saddle point for the gas-phase Ti(CH3O)Br3 + CH3OH → Ti(CH3O)2Br2 + HBr protonolysis reaction, singlet PES; ωB97X-D3(BJ); d(Ti–Br) of the breaking bond: 3.09 Å; MBO(Ti–Br) for the breaking bond: 0.32; d(H–O) of the breaking bond: 1.30 Å; MBO(H–O) for the breaking bond: 0.29; forming Ti–O bond length: 1.87 Å; Mayer bond order between the bond-forming Ti and O atoms: 0.71
Ti(CH3)2Br2 + Al(CH3)3 → Ti(CH3)3Br + Al(CH3)2Br (gas-phase ligand exchange); ωB97X-D3(BJ); R_Ti–Br (reacting bond in reactant 1): 2.34 Å; Mayer bond order of the first reactant's reacting titanium–bromine bond: 1.10; Hirshfeld stockholder charge of the first reactant's titanium atom: 0.43 e; Al–C interatomic distance for the bond undergoing reaction in the second reactant: 1.96 Å; Mayer bond index for the Al-C bond that reacts in the second reactant: 1.05; Hirshfeld atomic charge q(Al) in the second reactant: 0.59 e